With HSE06 hybrid DFT, we obtain for Ca2Mg2GeSi (space group P4mm, No. 99) a calculated E_g^dir of 0.50 eV.
Calculations on Li3CuAl5 (space group P-3m1, No. 164) with r2SCAN meta-GGA yield a volumetric mass density of 2.41 g/cm³, a signed distance to the hull of all other phases (positive above) of 80 meV/atom, a cohesive energy E_c of 3.07 eV atom⁻¹ and a total DOS at the Fermi energy of 0.28 per eV per atom.
Calculations on Ca2Pd3Sb (space group R-3m) with phonons alone in PBEsol, at 300 K yield a 300 K mean free path of conduction electrons of 10.8 nm.
Calculations on SrLu2S4 (space group Pnma, No. 62) with HSE06 hybrid DFT yield a calculated band gap E_g of 2.71 eV.